DFT results

DFT-LDA predicts that tetragonal Cd2Zn2SeTe3 [P-4m2] (remark: without LO-TO splitting) has a highest-frequency Γ mode without LO–TO splitting of 199 cm^-1.
DFT (r2SCAN) gives orthorhombic BaCa2F6 [Immm] (remark: without LO-TO splitting) a highest-frequency Γ mode without LO–TO splitting of 373 cm^-1.
DFT (PBEsol) gives K2CuI [Cmcm] (remark: without LO-TO splitting) a highest-frequency Γ mode without LO–TO splitting of 227 cm^-1.
DFT (PBEsol) predicts that In2Ga2NAs3 [P3m1] (remark: without LO-TO splitting) has a highest-frequency Γ mode without LO–TO splitting of 507 cm^-1.
MACE-MPA-0 (machine-learned potential) predicts that rhombohedral Sc2PC [R-3m] (remark: without LO-TO splitting) has a highest-frequency Γ mode without LO–TO splitting of 446 cm^-1.
DFT (r2SCAN) predicts that tetragonal ScB3N4 [P-4m2] (cell parameters taken from AlB3N4) (remark: without LO-TO splitting) has a highest-frequency Γ mode without LO–TO splitting of 1187 cm^-1.
PET-OMat-S (machine-learned potential) predicts that Sr2Ca2Sb2S [I4/mmm] (remark: without LO-TO splitting) has a highest-frequency Γ mode without LO–TO splitting of 394 cm^-1.
DFT (r2SCAN) predicts that monoclinic ordered Si0.5Sn0.5O2 [P2_1/c] (remark: without LO-TO splitting) has a highest-frequency Γ mode without LO–TO splitting of 850 cm^-1.
DFT (PBEsol) gives In4AsP3 [Pm-3m] (-1% uniaxial strain along [110]) (remark: without LO-TO splitting) a highest-frequency Γ mode without LO–TO splitting of 245 cm^-1.
hybrid DFT (HSE06) predicts that tetragonal ScSnTe [P4/nmm] (-0.5% (001) biaxial strain) (remark: doubtful: the cell may not be fully relaxed; without LO-TO splitting) has a highest-frequency Γ mode without LO–TO splitting of 199 cm^-1.
DFT (PBEsol) predicts that Rb2Ca2SbBi [P4mm] (-1.5% uniaxial strain along [100]) (remark: without LO-TO splitting) has a highest-frequency Γ mode without LO–TO splitting of 196 cm^-1.
DFT-LDA predicts that In2TeS4 [C2/m] (-2.25% biaxial strain in the (001) plane) (remark: without LO-TO splitting) has a highest-frequency Γ mode without LO–TO splitting of 353 cm^-1.
PET-OMAD-S (machine-learned potential) predicts that hexagonal SrPdAg4 [P-6m2] (-2% (10-10) biaxial strain) (remark: without LO-TO splitting) has a highest-frequency Γ mode without LO–TO splitting of 223 cm^-1.
DFT (PBEsol) predicts that SnGe5Se5Te [P3m1] (at 0.5 GPa) (remark: without LO-TO splitting) has a highest-frequency Γ mode without LO–TO splitting of 192 cm^-1.
EAM (force field) predicts that monoclinic Zr2CuPdAl2 [C2/m] (remark: without LO-TO splitting) has a highest-frequency Γ mode without LO–TO splitting of 387 cm^-1.
DFT (r2SCAN) predicts that tetragonal Ag2LiAsSe4 [I-4] (remark: without LO-TO splitting) has a highest-frequency Γ mode without LO–TO splitting of 348 cm^-1.
PET-OMat-S+D3(BJ) (machine-learned potential) predicts that tetragonal In2GaAlP4 [P-4m2] (remark: without LO-TO splitting) has a highest-frequency Γ mode without LO–TO splitting of 428 cm^-1.
DFT (r2SCAN) gives tetragonal Ba2CrO4 [I4/mmm] (cell parameters taken from Ba2MoO4) (remark: without LO-TO splitting) a highest-frequency Γ mode without LO–TO splitting of 472 cm^-1.
PET-OMat-S (machine-learned potential) predicts that CaLaPd2As2 [P-3m1] (+2.4% uniaxial strain along [11-20]) (remark: without LO-TO splitting) has a highest-frequency Γ mode without LO–TO splitting of 204 cm^-1.
DFT (PBEsol) predicts that rhombohedral PtCo3Si4 [R3] (remark: without LO-TO splitting) has a highest-frequency Γ mode without LO–TO splitting of 406 cm^-1.
hybrid DFT (HSE06) gives Ba2PdAuP2 [P-6m2] (at 6 GPa) (remark: without LO-TO splitting) a highest-frequency Γ mode without LO–TO splitting of 283 cm^-1.
DFT (r2SCAN) predicts that KCd2BO3BrCl [R3] (remark: without LO-TO splitting) has a highest-frequency Γ mode without LO–TO splitting of 1248 cm^-1.
hybrid DFT (HSE06) predicts that orthorhombic Ca3GeF2 [Cmcm] (remark: without LO-TO splitting) has a highest-frequency Γ mode without LO–TO splitting of 441 cm^-1.
DFT (PBEsol) gives tetragonal Ti2Pt2GeSi [P-4m2] (remark: without LO-TO splitting) a highest-frequency Γ mode without LO–TO splitting of 340 cm^-1.
CHGNet 0.3.0 (machine-learned potential) gives rhombohedral Pb4CdSTe4 [R-3m] (under an applied pressure of 2 GPa) (remark: without LO-TO splitting) a highest-frequency Γ mode without LO–TO splitting of 140 cm^-1.
hybrid DFT (HSE06) gives Hf4FeNi [P4/mmm] (remark: without LO-TO splitting) a highest-frequency Γ mode without LO–TO splitting of 205 cm^-1.
DFT (PBEsol) predicts that cubic carbon (C) [Fd-3m] (-1.5% (110) biaxial strain) (remark: without LO-TO splitting) has a highest-frequency Γ mode without LO–TO splitting of 1363 cm^-1. Experimentally, unstrained C (diamond, Fd-3m) has a highest zone-centre phonon of 1331 cm⁻¹ (Raman).
DFT (PBEsol) gives tetragonal Ni2CuAl [P4/mmm] (remark: without LO-TO splitting) a highest-frequency Γ mode without LO–TO splitting of 331 cm^-1.
DFT (r2SCAN) gives monoclinic ordered Sn0.5Ge0.5 [C2/m] (under an applied pressure of 4 GPa) (remark: without LO-TO splitting) a highest-frequency Γ mode without LO–TO splitting of 288 cm^-1.
DFT (PBEsol) gives orthorhombic LaSi3 [Pmmn] (remark: without LO-TO splitting) a highest-frequency Γ mode without LO–TO splitting of 333 cm^-1.
EAM (force field) gives tetragonal Pd3Au [I4/mmm] (-1.5% (100) biaxial strain) (remark: without LO-TO splitting) a highest-frequency Γ mode without LO–TO splitting of 195 cm^-1.
DFT (PBEsol) predicts that monoclinic Li2CrOF5 [Cm] (cell parameters taken from Li2MoOF5) (remark: without LO-TO splitting) has a highest-frequency Γ mode without LO–TO splitting of 1008 cm^-1.